Calculated properties

When Sn$_2$Mo$_2$N$_5$F$_5$ (Pm, no. 6) is calculated with GGA-PBEsol, the lattice constant a is 6.805 Å, the lattice constant b is 3.938 Å, the lattice constant c is 8.127 Å, the density is 4.774 g/cm³, the mean distance to the nearest neighbour is 1.930 Å and the β of the conventional cell is 108.3 °.

When In$_2$AlP$_2$Sb (I$\bar{4}$m2, no. 119) ((001)-plane biaxial strain: -0.75%) is calculated with GGA-PBE, the strain normal to the (001) plane is 0.839 %.